DFT results

1. CaZrSe3 (P6/mmm): r2SCAN magnetic moment 0.00 μ_B/atom
2. La2NiSnO6 (P21/c, #14): HSE06 theoretical smallest direct band-gap energy Eg,dir 4.81 eV, theoretical density 7.10 g/cm³, energy relative to competing phases 12 meV per atom
3. Cu8Al2O7 (R-3m, #166), spin polarisation off: r2SCAN cell volume per atom 11.1 Å³ per atom
4. inverse trirutile V2WO6: r²SCAN+U theoretical band gap 0.98 eV